Simulation summary

r²SCAN gives SrPd3Al2 [P6/mmm, no. 191] an energy width ΔE of the hyperbolic window of 0.00 eV and an average interband dielectric loss factor ε″ over the 800–2500 nm band of 34.

r²SCAN predicts that Y2Cu5Ga3 [Ibam, no. 72] has an energy width ΔE of the hyperbolic window of 0.00 eV and an average interband dielectric loss factor ε″ over the 800–2500 nm band of 43.

r²SCAN predicts that Y6Rh5Ga [Immm, no. 71] has an energy width ΔE of the hyperbolic window of 0.00 eV and an average interband dielectric loss factor ε″ over the 800–2500 nm band of 30.

r²SCAN gives Sc3Mg3Pd2Pt [P-62m, no. 189] an energy width ΔE of the hyperbolic window of 0.00 eV and an average interband dielectric loss factor ε″ over the 800–2500 nm band of 43.

r²SCAN gives CaLa5In6 [Cmmm] an energy width ΔE of the hyperbolic window of 0.00 eV and an average interband dielectric loss factor ε″ over the 800–2500 nm band of 34.

r²SCAN predicts that Zr2AgZn [P4/mmm, no. 123] has an energy width ΔE of the hyperbolic window of 0.00 eV and an average interband dielectric loss factor ε″ over the 800–2500 nm band of 33.

r²SCAN gives Y2Pd2Cu [Immm, no. 71] an energy width ΔE of the hyperbolic window of 0.00 eV and an average interband dielectric loss factor ε″ over the 800–2500 nm band of 39.

r²SCAN gives TmCd2 [P6/mmm, no. 191] an energy width ΔE of the hyperbolic window of 0.00 eV and an average interband dielectric loss factor ε″ over the 800–2500 nm band of 17.

r²SCAN predicts that CaHgSn [P6_3/mmc, no. 194] has an energy width ΔE of the hyperbolic window of 0.00 eV and an average interband dielectric loss factor ε″ over the 800–2500 nm band of 30.

r²SCAN predicts that Ni5SnGe [P4/mmm, no. 123] has an energy width ΔE of the hyperbolic window of 0.00 eV and an average interband dielectric loss factor ε″ over the 800–2500 nm band of 62.

r²SCAN predicts that CaMg3Ir [P21/m] has an energy width ΔE of the hyperbolic window of 0.00 eV and an average interband dielectric loss factor ε″ over the 800–2500 nm band of 41.

r²SCAN predicts that ordered Ta0.5Nb2.5W [I4/mmm, no. 139] has an energy width ΔE of the hyperbolic window of 0.00 eV and an average interband dielectric loss factor ε″ over the 800–2500 nm band of 20.

r²SCAN predicts that Y2Pt4InSi3 [P-4m2] has an energy width ΔE of the hyperbolic window of 0.00 eV and an average interband dielectric loss factor ε″ over the 800–2500 nm band of 25.

r²SCAN predicts that Sr2Ni5Ge4 [Fmmm, no. 69] has an energy width ΔE of the hyperbolic window of 0.00 eV and an average interband dielectric loss factor ε″ over the 800–2500 nm band of 28.

r²SCAN gives MgAu7Ga2Bi2 [C2/m, no. 12] an energy width ΔE of the hyperbolic window of 0.00 eV and an average interband dielectric loss factor ε″ over the 800–2500 nm band of 67.

r²SCAN gives Sc4Ru2RhSn [R-3m, no. 166] an energy width ΔE of the hyperbolic window of 0.00 eV and an average interband dielectric loss factor ε″ over the 800–2500 nm band of 47.

r²SCAN gives RhPdZn6 [Fmmm, no. 69] an energy width ΔE of the hyperbolic window of 0.00 eV and an average interband dielectric loss factor ε″ over the 800–2500 nm band of 44.

r²SCAN predicts that Zr2CuAl8 [P4/mmm, no. 123] has an energy width ΔE of the hyperbolic window of 0.00 eV and an average interband dielectric loss factor ε″ over the 800–2500 nm band of 46.

r2SCAN+rVV10 predicts that AuNb2Se4 [P3m1, no. 156] has an energy width ΔE of the hyperbolic window of 0.16 eV and an average interband dielectric loss factor ε″ over the 800–2500 nm band of 3.7.

r²SCAN predicts that La2Pt4GeSi3 [P-4m2, no. 115] has an energy width ΔE of the hyperbolic window of 0.00 eV and an average interband dielectric loss factor ε″ over the 800–2500 nm band of 31.

r²SCAN predicts that Y2Mg3Zn2 [C2/m, no. 12] has an energy width ΔE of the hyperbolic window of 0.00 eV and an average interband dielectric loss factor ε″ over the 800–2500 nm band of 44.

r²SCAN gives MgZn2Ga5 [Immm] an energy width ΔE of the hyperbolic window of 0.00 eV and an average interband dielectric loss factor ε″ over the 800–2500 nm band of 99.

r²SCAN predicts that Fe3NiAl4 [P4/mmm, no. 123] has an energy width ΔE of the hyperbolic window of 0.00 eV and an average interband dielectric loss factor ε″ over the 800–2500 nm band of 46.

r²SCAN gives Ca2Cu4ZnSi3 [P-4m2, no. 115] an energy width ΔE of the hyperbolic window of 0.00 eV and an average interband dielectric loss factor ε″ over the 800–2500 nm band of 29.

r²SCAN gives Sc8Ag2Zn [C2/m] an energy width ΔE of the hyperbolic window of 0.00 eV and an average interband dielectric loss factor ε″ over the 800–2500 nm band of 40.

r²SCAN predicts that Mg2IrAu [P4/mmm, no. 123] has an energy width ΔE of the hyperbolic window of 0.00 eV and an average interband dielectric loss factor ε″ over the 800–2500 nm band of 35.

r²SCAN gives LaCuSbO [P4/nmm, no. 129] an energy width ΔE of the hyperbolic window of 0.67 eV and an average interband dielectric loss factor ε″ over the 800–2500 nm band of 7.3.

r2SCAN+rVV10 gives LaPdSb3 [Pbcm, no. 57] an energy width ΔE of the hyperbolic window of 0.00 eV and an average interband dielectric loss factor ε″ over the 800–2500 nm band of 37.

r²SCAN predicts that Sr3Pt4As4 [Immm, no. 71] has an energy width ΔE of the hyperbolic window of 0.00 eV and an average interband dielectric loss factor ε″ over the 800–2500 nm band of 25.

r²SCAN predicts that Mg4AgGa5 [P4/mmm, no. 123] has an energy width ΔE of the hyperbolic window of 0.00 eV and an average interband dielectric loss factor ε″ over the 800–2500 nm band of 44.

r²SCAN gives YbPdZn [Pnma, no. 62] an energy width ΔE of the hyperbolic window of 0.00 eV and an average interband dielectric loss factor ε″ over the 800–2500 nm band of 50.

r²SCAN gives SmAsSe [P4/nmm, no. 129] an energy width ΔE of the hyperbolic window of 1.85 eV and an average interband dielectric loss factor ε″ over the 800–2500 nm band of 10.